First-principles data

Formula  Symmetry  Case  Theory  Lowest optical phonon at the zone centre (negative if imaginary) [cm⁻¹]
Ag1 Mo1  Cmmm  +1.2% uniaxial strain along [100]  MACE-MPA-0 (machine-learned potential)  85.26
O1-NiO2  P-3m1  +1.5% biaxial strain in the (0001) plane, other dimensions held  r2SCAN+rVV10  522.8